First-principles data

| Compound | Symmetry | Case | Functional | Remark | Substitution energy [eV] |
|---|---|---|---|---|---|
| Cu1 Mn2 S4 | No. 141 | Zn atom occupying a Mn lattice site, site fraction 1/8 | r2SCAN meta-GGA | - | 1.1 |
| Al1 As1 Ga5 P5 | No. 156 | Sn atom occupying a P lattice site (site 1 of 5), site fraction 1/15 | DFT-LDA | doubtful: it includes the strain energy of another functional's geometry | 1.9 |
| NiCu3O6 | Cmmm | Cl substituting for O (4-fold site), 1 in 18 | r²SCAN+rVV10 | doubtful: it includes the strain energy of another functional's geometry | 1.0 |
| Al5 In1 | No. 123 | Zn atom occupying an Al lattice site (site 1 of 3), site fraction 1/20 | r²SCAN+SOC | doubtful: the k-mesh, or the interpolation on it, may be too coarse | 0.2 |
| Mg3 Ru1 Zn8 | No. 156 | Sn atom occupying a Mg lattice site (next to 1 Mg, 3 Ru and 12 Zn), site fraction 1/9 | SOGGA | - | 0.8 |
| Ba2MnO4 | I4/mmm | Cs substituting for Ba, 1 in 10 | r2SCAN meta-GGA | not the ground state | 4.9 |
| half-Heusler TiPtGe | No. 216 | Rh atom occupying a Ti lattice site, site fraction 1/8 | HSE06 hybrid DFT | doubtful: it includes the strain energy of another functional's geometry | 3.9 |
| Cd6 Hg1 Se7 | No. 160 | Mg atom occupying a Cd lattice site (site 4 of 6), site fraction 1/18 | HSE06 hybrid DFT | - | -1.3 |
| Ag2 Bi1 Sb1 Se4 | No. 74 | Te atom occupying a Se lattice site (next to 3 Ag, 1 Bi and 2 Sb), site fraction 1/16 | HSE06 hybrid DFT | doubtful: it includes the strain energy of another functional's geometry | 0.3 |
| S4 Se3 Zn7 | No. 146 | P atom occupying a Se lattice site, site fraction 1/6 | AM05 | doubtful: it includes the strain energy of another functional's geometry | 2.1 |
| Bi1 O6 Sn2 Ta1 | No. 146 | Al atom occupying a Sn lattice site (site 2 of 2), site fraction 1/8 | rVV10 | - | -1.0 |
| Cu3NiTe4 | P-43m | P substituting for Te, 1 in 16 | PET-OMat-S (machine-learned potential) | - | 0.4 |